Simulation summary

Formula & Symmetry & Method & Debye mean of the sound speeds [km/s] & Highest sound speed in any direction [km/s] & Lowest sound speed in any direction [km/s] & Acoustic impedance of a polycrystal [MRayl] & Least lattice thermal conductivity at 300 K by Cahill's model [W/(m K)] \\
\hline
MnO$_{5}$Y$_{2}$ & C2/m & r2SCAN & 3.97 & 7.81 & 2.34 & 34.9 & 1.17 \\
LaSSe & P2$_{1}$/c & r2SCAN & 2.96 & 5.09 & 2.45 & 26.4 & 0.62 \\
B$_{2}$BeS$_{4}$ & I$\bar{4}$ & r2SCAN & 5.91 & 9.36 & 4.40 & 23.1 & 1.37 \\
Ca$_{8}$Li$_{2}$O$_{9}$ & R$\bar{3}$m & r2SCAN & 5.50 & 8.31 & 4.89 & 26.7 & 1.38 \\